Simulation summary

## S_Al at the Σ5 (310)[001] STGB of CsCl-type RhAl, replacing the most tightly squeezed aluminum atom, one solute atom for every 0.84 nm²
r²SCAN results
remark: not checked against measurements
solute segregation energy, referenced to a substitutional site in bulk RhAl (negative values favour segregation): -0.74 eV